Computed values

Crystal & System & Functional & Electronic energy of the quartet relative to the doublet [eV] \\
\hline
gaseous TiCl(OH)⁻ & doublet, anion of: chloro(hydroxo)titanium & PBE0-D3(BJ)//ωB97X-D3(BJ) & 0.04 \\